Simulation summary

- the reactant complex of the gas-phase protolysis ZrCl4 + H2O2 → Zr(OOH)Cl3 + HCl, singlet: ωB97X-D3(BJ) entropy at 298 K and 1 bar relative to the separated reactants -142.5 J/(mol K), total Hirshfeld charge on the first reactant's atoms -0.15 e